We ran DFT-r2SCAN on Zr3Ir2Sn3 intermetallic in P-62m, no. 189 and found that its elastic shear modulus is 54.1 GPa, its Young modulus is 143 GPa, its transverse contraction ratio is 0.33, its volumetric mass density is 10.4 g/cc, its bulk modulus B is 137 GPa and its universal anisotropy is 0.95.

When MgMnAu4Al2 intermetallic in R-3m, no. 166 is calculated with DFT-r2SCAN, the elastic shear modulus is 33.2 GPa, the Young modulus is 91.4 GPa, the transverse contraction ratio is 0.38, the volumetric mass density is 11.7 g/cc, the bulk modulus B is 124 GPa and the universal anisotropy is 2.6.